DFT results

| Crystal | Space group | Method | Result | experimental value |
|---|---|---|---|---|
| Ti$_{3}$Bi | Cmcm, No. 63 | DFT-r2SCAN | ΔE$_{f}$ -0.15 eV/atom | - |
| IrB | P$\bar{6}$m2, No. 187 | DFT-r2SCAN | V/N 10.8 A^3/atom | - |
| ordered ZnTe$_{0.8}$Se$_{0.2}$ | I$\bar{4}$, No. 82 | r2SCAN+rVV10 | V/N 26.9 A^3/atom | - |
| zinc-blende InP | F-43m | evGW0 from r2SCAN | minimum vertical QP gap in eigenvalue-only self-consistent GW with fixed W (evGW0) 1.51 eV | band gap 1.35 eV (300 K) |